Calculated properties

We ran transition-state theory on r2SCAN+rVV10 (no better than guessing on published processes) on the initial uptake of bis(cyclopentadienyl)dihydridomolybdenum after the inhibitor acetylacetone (enol) (100 Pa; a full layer wherever it stays) on pristine W(110) compared with an amorphous Si3N4 surface carrying 4.3 NH2 and 4.3 NH groups per nm² (partial pressure of the precursor: 10 Pa) (remark: this method missed its lab check on sticking probabilities; first steps on ideal surfaces, not a film's selectivity; one patch of a glass that a learned potential made; the slab has a lower form; this approach missed its lab check on selectivity; uptake on W(110) may be too high) and found that its log10[uptake rate on W(110) / uptake rate on Si3N4] at 150 °C is -5.8, its log10[uptake rate on W(110) / uptake rate on Si3N4] at 250 °C is -4.6 and its log10[uptake rate on W(110) / uptake rate on Si3N4] at 350 °C is -3.8.